CdHgTe2 (space group No. 31)
functional: HSE
theoretical energy band gap: 0.8 eV

LaSc3Lu4S12 (space group Pm)
functional: HSE
theoretical energy band gap: 2.7 eV